crystal  system  theory  remark  result
oxygen-deficient Y-doped rutile TiO2 (2 Ti-site Y and 1 O vacancy in 16 f.u.)  most stable of the configurations tested, unstressed, P1 space group  DD-PBE0 on r2SCAN+rVV10 geometries  not checked against measurements; the rutile cell is partly reconstructed; the rutile cell can't hold a distortion that may lower it  computed E_gap 3.55 eV
gallium-doped Al0.75Sc0.25N, hexagonal BN-like polymorph with planarity enforced, 8.33% cation-site doping  pinned to the wurtzite polymorph's (0001) surface mesh, biaxial in-plane strain of +3%, cation disorder from a single Al32Sc12Ga4N48 SQS  HSE06 on r2SCAN+rVV10 geometries  this method missed its lab check  computed E_gap (counting any defect levels) 2.99 eV
RP-phase Ca3Ti2O7  (001) film at 0% biaxial strain, space group Cmc21  HSE06 on r2SCAN+rVV10 geometries  not checked against measurements  computed E_gap 4.10 eV
erbium-doped AlN, hexagonal BN-like polymorph with planarity enforced, 16.7% cation-site doping  fully relaxed, single Al40Er8N48 SQS  HSE06 on r2SCAN+rVV10 geometries  this method missed its lab check; 4f levels left out  computed E_gap (counting any defect levels) 3.34 eV
tetragonal (P42/nmc) HfO2:Mg with Mg at a cation-site fraction of 3.12% and compensating V_O at an O-site fraction of 1.56%  coherent with the (001) plane of the polar phase at -3% biaxial strain, in its own most stable orientation, one SQS supercell (Hf31MgO63)  r2SCAN+rVV10  not checked against measurements; the tetragonal cell is distorted, and is tetragonal only on average  computed E_gap (counting any defect levels) 4.77 eV
indium-doped Al0.75Sc0.25N, hexagonal BN-like polymorph with planarity enforced, 4.17% cation-site doping  fully relaxed, single Al34Sc12In2N48 SQS  PBEsol  the same calculation in HSE06 missed its lab check  computed E_gap (counting any defect levels) 1.88 eV
vacancy-compensated Ca-doped Pca2₁ HfO2, Ca on 3.12% of cation sites and vacancies on 1.56% of O sites  coherent with the (111) plane of the polar phase at -2% biaxial strain, in its own most stable orientation, one SQS supercell (Hf31CaO63)  HSE06 on r2SCAN+rVV10 geometries  not checked against measurements  computed E_gap (counting any defect levels) 5.27 eV
Sr-site-substituted SrTiO3 in the perovskite structure (4 Ca per 8 f.u.)  one quasi-random cell, (001) film at -1% biaxial strain, space group Pm  DD-PBE0 on r2SCAN+rVV10 geometries  not checked against measurements; for one orientation of the dopants  computed E_gap 3.66 eV
wurtzite AlN with Ca on 8.33% of the cation sites and Si on 8.33% of the cation sites  (0001) film at +3% biaxial strain, one quasi-random Al40Ca4Si4N48 cell  r2SCAN+rVV10  the same calculation in HSE06 missed its lab check  computed E_gap (counting any defect levels) 3.33 eV
vacancy-compensated Mg-doped Pca2₁ ZrO2, Mg on 3.12% of cation sites and vacancies on 1.56% of O sites  0 GPa, one Zr31MgO63 quasirandom supercell, lowest of the unconstrained ferroelectric switching paths found, 32 formula units  HSE06 on r2SCAN+rVV10 geometries  -  computed E_gap (at the transition state) 5.52 eV
P21/c monoclinic phase of Hf0.5Zr0.5O2 with Si dopants occupying 18.8% of cation sites  fully relaxed, single Hf13Zr13Si6O64 SQS  HSE06  not checked against measurements  computed E_gap (counting any defect levels) 5.49 eV
Y:Hf0.5Zr0.5O2 in the antipolar Pbca phase, 6.25 cation% Y, with compensating V_O on 1.56% of O sites  coherent with the (111) plane of the polar phase at +3% biaxial strain, in its own most stable orientation, one SQS supercell (Hf15Zr15Y2O63)  HSE06 on r2SCAN+rVV10 geometries  not checked against measurements  computed E_gap (counting any defect levels) 5.39 eV
tetragonal (P42/nmc) Hf0.5Zr0.5O2:Ba with Ba at a cation-site fraction of 6.25% and compensating V_O at an O-site fraction of 3.12%  fully relaxed, single Hf15Zr15Ba2O62 SQS  HSE06  not checked against measurements; the tetragonal cell is distorted, and is tetragonal only on average  computed E_gap (counting any defect levels) 5.60 eV
tetragonal polymorph of HfO2 (P42/nmc) with 6.25% of its cation sites taken by Al and 6.25% by Ta  coherent with the (001) plane of the polar phase at 0% biaxial strain, in its own most stable orientation, one SQS supercell (Hf28Al2Ta2O64)  HSE06 on r2SCAN+rVV10 geometries  not checked against measurements; the tetragonal cell is distorted, and is tetragonal only on average  computed E_gap (counting any defect levels) 5.46 eV
wurtzite-structure Al0.67Sc0.33N with 8.33% of its cation sites occupied by Y  ε = +3% (biaxial), (0001) film, Al28Sc16Y4N48 SQS supercell, collective wurtzite-to-wurtzite inversion via the layered-hexagonal geometry  HSE06 on r2SCAN+rVV10 geometries  -  computed E_gap (at the transition state) 2.26 eV
the 180° domain wall on (11-20) in wurtzite AlP  the armchair inversion boundary, at -3% biaxial strain across the polar axis  r2SCAN+rVV10  not checked against measurements; small changes of the gap are unreliable  computed E_gap (of a single domain, on the supercell's k-mesh) 2.05 eV; computed E_gap (with the walls, on the supercell's k-mesh) 2.12 eV; upward shift of the valence band top from its single-domain position -0.04 eV; CBM relative to the single-domain CBM 0.04 eV
oxygen-deficient Al-doped rutile TiO2 (2 Ti-site Al and 1 O vacancy in 8 f.u.)  lowest-energy config. found, (001) film strained to match RuO2, s.g. Cm  PBEsol  not checked against measurements  computed E_gap 2.20 eV
boron-doped Al0.67Sc0.33N, hexagonal BN-like polymorph with planarity enforced, 2.08% cation-site doping  fully relaxed, single Al31Sc16BN48 SQS  r2SCAN+rVV10  the same calculation in HSE06 missed its lab check  computed E_gap (counting any defect levels) 1.84 eV
tetragonal (P42/nmc) Hf0.5Zr0.5O2:La with La at a cation-site fraction of 6.25% and compensating V_O at an O-site fraction of 1.56%  fully relaxed, single Hf15Zr15La2O63 SQS  HSE06  not checked against measurements; the tetragonal cell is distorted, and is tetragonal only on average  computed E_gap (counting any defect levels) 5.50 eV
perovskite BaTiO3 with 1 Mg for Ti and 2 Ta for Ti in 8 formula units  lowest arrangement found, stress-free, space group Cm  DD-PBE0 on r2SCAN+rVV10 geometries  not checked against measurements  computed E_gap 3.83 eV
a 6-layer stack of H-MoTe2 in AbA BcB AbA BcB AbA BcB stacking  sites lettered from the bottom, anions in capitals  rev-vdW-DF2 with spin-orbit coupling  not checked against measurements  computed E_gap 0.76 eV
(Zn, Hf)-codoped w-Al0.75Sc0.25N with Zn on 8.33% and Hf on 8.33% of cation sites  fully relaxed, single Al28Sc12Hf4Zn4N48 SQS  HSE06  this method missed its lab check  computed E_gap (counting any defect levels) 3.43 eV
layered hexagonal (held flat) AlN with B on 8.33% of the cation sites  clamped to the wurtzite phase's (0001) plane at +2% biaxial strain, one quasi-random Al44B4N48 cell  HSE06 on r2SCAN+rVV10 geometries  this method missed its lab check  computed E_gap (counting any defect levels) 4.66 eV
a (110) superlattice of rutile TiO2 and ZrO2  2 and 2 cation planes in turn, stress-free, space group P-1  r2SCAN+rVV10  not checked against measurements  computed E_gap 2.73 eV
monolayer SnSe (SnS type)  uniaxial strain ε = +2% (zigzag), other in-plane axis fixed, optimized from a polar initial guess  PBEsol  not checked against measurements; the polar form is unstable; another form is lower than the polar one  computed E_gap 0.58 eV
vacancy-compensated Yb-doped Pca2₁ HfO2, Yb on 12.5% of cation sites and vacancies on 3.12% of O sites  fully relaxed, single Hf28Yb4O62 SQS  HSE06  not checked against measurements; 4f levels left out  computed E_gap (counting any defect levels) 5.44 eV
anatase polymorph of TiO2 with 1 In and 1 P incorporated substitutionally at Ti sites for every 8 formula units  energetically most favorable arrangement found, stress-free monoclinic cell (Cm)  HSE06 on r2SCAN+rVV10 geometries  not checked against measurements  computed E_gap 3.90 eV
monoclinic P21/c phase of ZrO2 with 6.25 cat.% Y, a compensating O-vacancy site fraction of 1.56% and an uncompensated one of 3.12%  fully relaxed, single Zr30Y2O61 SQS  r2SCAN  not checked against measurements  computed E_gap (counting any defect levels) 1.52 eV
antipolar o-ZrO2 (Pbca) with 3.12% of cation sites occupied by Y and 3.12% by Nb  fully relaxed, single Zr30YNbO64 SQS  HSE06 on r2SCAN+rVV10 geometries  not checked against measurements  computed E_gap (counting any defect levels) 4.74 eV
polar orthorhombic (Pca21) ZrO2 with Lu on 6.25% of the cation sites and Ta on 6.25% of the cation sites  0 GPa, one Zr28Lu2Ta2O64 quasirandom supercell, lowest of the unconstrained ferroelectric switching paths found, 32 formula units  HSE06 on r2SCAN+rVV10 geometries  -  computed E_gap (at the transition state) 5.43 eV
polar orthorhombic (Pca21) Hf0.5Zr0.5O2 with Al on 6.25% of the cation sites and compensating vacancies on 1.56% of the O sites  (111) film at 0% biaxial strain, one quasi-random Hf15Zr15Al2O63 cell  LDA  not checked against measurements  computed E_gap (counting any defect levels) 3.62 eV
polar orthorhombic (Pca21) Hf0.5Zr0.5O2 with Sc on 6.25% of the cation sites and Ta on 6.25% of the cation sites  0 GPa, one Hf14Zr14Sc2Ta2O64 quasirandom supercell, lowest of the unconstrained ferroelectric switching paths found, 32 formula units  HSE06 on r2SCAN+rVV10 geometries  -  computed E_gap (at the transition state) 5.32 eV